First-principles data

rev-vdW-DF2//r²SCAN+rVV10 gives the reaction Sn* + 4 F* + 3 Zn(C2H5)2(g) → Sn vacancy + SnF(C2H5)3(g) + 3 ZnF(C2H5)(g) at a top Sn atom (originally bonded to 5 O and 1 F) on fluorinated rutile SnO2(110), with 9.3 F per nm² (1.29 nm² cell) (remark: r2SCAN+rVV10 missed its lab check on which materials etch; sensitive to the slab's thickness) a ΔE_overall per atom removed of 2.86 eV. HSE06-D3(BJ)//r²SCAN+rVV10 predicts that the reaction Al* + 3 F* + 2 CF3COOH(g) → Al vacancy + AlF(CF3COO)2(g) + 2 HF(g) at a top Al atom (originally bonded to 6 F) on (011̄2) surface of α-AlF₃ at its hexacoordinate site (1.92 nm² slab cell) (remark: r2SCAN+rVV10 missed its lab check on which materials etch) has a ΔE_overall per atom removed of 5.23 eV. r²SCAN+rVV10 gives the etch reaction ZrF4(s) + Hacnac(g) → ZrF3(acnac)(g) + HF(g) (acnac = 4-iminopent-2-en-2-olate) of ZrF₄ bulk (space group C2/c) a ΔE_overall per atom removed of 2.43 eV. RPBE//r²SCAN+rVV10 gives the reaction Hf* + 4 F* + 2 HCl(g) → Hf vacancy + HfF2Cl2(g) + 2 HF(g) at a top Hf atom (originally bonded to 6 F; already out on the surface, 6.3 Å from its lattice site) on fluorine-terminated m-HfO₂(1̄11) with a F surface density of 18.3 nm⁻² (with surface reconstruction, 1.31 nm² surface cell) (remark: r2SCAN+rVV10 missed its lab check on which materials etch; the surface has many rebuilt forms, and lower ones may exist; the surface is metastable, as it has a lower form) a ΔE_overall per atom removed of 1.33 eV. r²SCAN+rVV10 gives the reaction In* + 3 F* + 2 NMe3(g) → In vacancy + InF3(NMe3)2(g) at a top In atom (originally bonded to 3 O and 3 F) on fluorinated bixbyite In2O3(111), with 3.4 F per nm² (1.78 nm² cell) (remark: not checked against measurements) a ΔE_overall per atom removed of 3.42 eV. ωB97M-V//r²SCAN+rVV10 gives the reaction Cu* + Br* + Hhfac(g) → Cu vacancy + Cu(hfac)(g) + HBr(g) at a top Cu atom (originally bonded to 3 Br) on CuBr(110) surface (1.78 nm² slab cell) (remark: r2SCAN+rVV10 missed its lab check on which materials etch; the whole slab distorted, so it may not be the real surface) a ΔE_overall per atom removed of 3.15 eV. ωB97M-V//r²SCAN+rVV10 predicts that the etch reaction CuCl(s) + 2 N2H4(g) → CuCl(N2H4)2(g) of CuCl bulk (space group F-43m) (remark: only r2SCAN+rVV10 has a lab check's verdict) has a ΔE_overall per atom removed of 0.01 eV. r²SCAN+rVV10 gives the reaction Ni* + 2 F* + TMEDA(g) → Ni vacancy + NiF2(TMEDA)(g) (TMEDA = tetramethylethylenediamine) at a top Ni atom (originally bonded to 5 F) on NiF2(110) (1.20 nm² cell) (remark: not checked against measurements; another spin state is close in energy) a ΔE_overall per atom removed of 3.26 eV. HSE06-D3(BJ)//r²SCAN+rVV10 predicts that the etch reaction LaCl3(s) + DME(g) → LaCl3(DME)(g) (DME = 1,2-dimethoxyethane) of LaCl₃ bulk (space group P63/m) (remark: only r2SCAN+rVV10 has a lab check's verdict) has a ΔE_overall per atom removed of 1.85 eV. r²SCAN+rVV10 gives the reaction Cd* + 2 F* + SiH4(g) → Cd vacancy + CdHF(g) + SiH3F(g) at a top Cd atom (originally bonded to 7 F) on CdF₂(111) surface (1.50 nm² slab cell) (remark: this method missed its lab check on which materials etch) a ΔE_overall per atom removed of 3.59 eV. RPBE//r²SCAN+rVV10 gives the etch reaction SnF4(s) + Hacnac(g) → SnF3(acnac)(g) + HF(g) (acnac = 4-iminopent-2-en-2-olate) of SnF₄ bulk (space group I4/mmm) (remark: only r2SCAN+rVV10 has a lab check's verdict) a ΔE_overall per atom removed of -0.01 eV. ωB97M-V//r²SCAN+rVV10 predicts that the reaction Zr* + 4 F* + 4 H2O(g) → Zr vacancy + Zr(OH)4(g) + 4 HF(g) at a top Zr atom (originally bonded to 6 F) on β-ZrF4(100) (1.54 nm² cell) (remark: r2SCAN+rVV10 missed its lab check on which materials etch) has a ΔE_overall per atom removed of 5.72 eV. HSE06-D3(BJ)//r²SCAN+rVV10 gives the etch reaction InF3(s) + 2 iPrOH(g) → InF(OiPr)2(g) + 2 HF(g) of InF₃ bulk (space group R-3c) (remark: only r2SCAN+rVV10 has a lab check's verdict) a ΔE_overall per atom removed of 3.74 eV. rev-vdW-DF2//r²SCAN+rVV10 predicts that the reaction Ga* + 3 F* + NMe3(g) → Ga vacancy + GaF3(NMe3)(g) at a top Ga atom (originally bonded to 5 F) on 5-coordinated surface site of GaF₃ (011̄2) (2.01 nm² slab cell) (remark: not checked against measurements) has a ΔE_overall per atom removed of 1.94 eV. rev-vdW-DF2//r²SCAN+rVV10 predicts that the reaction W* + 3 CO(g) → W(CO)3(g) at the added W atom (originally bonded to 4 W) on W(110) with an adatom (1.77 nm² slab cell) (remark: not checked against measurements) has a ΔE_overall per atom removed of 0.25 eV. rev-vdW-DF2//r²SCAN+rVV10 predicts that the reaction Mn* + 2 Cl* + 2 HCOOH(g) → Mn vacancy + Mn(HCOO)2(g) + 2 HCl(g) at a top Mn atom (originally bonded to 5 Cl) on MnCl2(10-14) (1.58 nm² cell) (remark: r2SCAN+rVV10 missed its lab check on which materials etch) has a ΔE_overall per atom removed of 2.74 eV. RPBE//r²SCAN+rVV10 predicts that the etch reaction Fe(s) + 2 HCl(g) + NH3(g) → FeCl2(NH3)(g) + H2(g) of crystalline Fe (space group Im-3m) (remark: only r2SCAN+rVV10 has a lab check's verdict) has a ΔE_overall per atom removed of -0.47 eV. rev-vdW-DF2//r²SCAN+rVV10 predicts that the reaction Zn* + 2 F* + 2 HCOOH(g) → Zn(HCOO)2(g) + 2 HF(g) at the added Zn atom (originally bonded to 5 F) on ZnF₂(110) plus one ZnF₂ unit (1.65 nm² slab cell) (remark: r2SCAN+rVV10 missed its lab check on which materials etch) has a ΔE_overall per atom removed of 1.44 eV. RPBE//r²SCAN+rVV10 gives the reaction Co* + 2 Cl* + 2 N2H4(g) → Co vacancy + CoCl2(N2H4)2(g) at a top Co atom (originally bonded to 5 Cl) on CoCl₂(101̄4) surface (1.49 nm² slab cell) (remark: not checked against measurements; another spin state is close in energy; its electronic state is in doubt) a ΔE_overall per atom removed of -0.85 eV. RPBE//r²SCAN+rVV10 gives the reaction Hf* + 4 F* + HNMe2(g) → Hf vacancy + HfF3(NMe2)(g) + HF(g) at a top Hf atom (originally bonded to 6 F) on a-HfOF₂ (1.39 nm² slab cell) (remark: r2SCAN+rVV10 missed its lab check on which materials etch; one site of one small amorphous model) a ΔE_overall per atom removed of 1.94 eV. rev-vdW-DF2//r²SCAN+rVV10 predicts that the reaction Fe* + 2 Cl* + HI(g) → Fe vacancy + FeClI(g) + HCl(g) at a top Fe atom (originally bonded to 5 Cl) on FeCl₂(101̄4) surface (1.50 nm² slab cell) (remark: r2SCAN+rVV10 missed its lab check on which materials etch; includes a rearrangement of the surface; its electronic state is in doubt; the vacancy's form may be peculiar to r2SCAN+rVV10) has a ΔE_overall per atom removed of 1.42 eV. r²SCAN+rVV10 predicts that the etch reaction SrF2(s) + 2 iPrOH(g) → Sr(OiPr)2(g) + 2 HF(g) of SrF₂ bulk (space group Fm-3m) has a ΔE_overall per atom removed of 6.04 eV. RPBE//r²SCAN+rVV10 predicts that the etch reaction Ni(s) + 2 HCl(g) + 2 NH3(g) → NiCl2(NH3)2(g) + H2(g) of crystalline Ni (space group Fm-3m) (remark: only r2SCAN+rVV10 has a lab check's verdict; another spin state is close in energy) has a ΔE_overall per atom removed of -0.92 eV. rev-vdW-DF2//r²SCAN+rVV10 gives the reaction Ti* + 4 F* + 2 H(Me2amd)(g) → Ti vacancy + TiF2(Me2amd)2(g) + 2 HF(g) (Me2amd = N,N'-dimethylacetamidinate) at a top Ti atom (originally bonded to 4 O and 2 F) on fluorinated anatase TiO2(101), with 10.3 F per nm² (1.16 nm² cell) (remark: r2SCAN+rVV10 missed its lab check on which materials etch) a ΔE_overall per atom removed of 3.88 eV.